First-principles data

hydroxylated bixbyite Y2O3(111), with 3.1 bridging OH per nm², Mo atom (in ClMoO2; bonded to 2 O and Cl, and to 2 O of the surface) of reacted MoO2Cl2 (split into ClMoO2 (on O and Y) and Cl (on Y)), coverage 0.52 per nm²
functional: r2SCAN on r2SCAN+rVV10 geometries
remark: other products may be lower
ground-state q_Bader(Mo): 2.60 e

symmetrically dimerized bare diamond(100)(2×1) surface, Mo atom (bonded to 2 O and 2 Cl, and to 2 C of the surface) of intact adsorbed MoO2Cl2, coverage 0.99 per nm²
functional: r2SCAN on r2SCAN+rVV10 geometries
remark: partly dissociated, with a bond stretched by over 18%
ground-state q_Bader(Mo): 2.17 e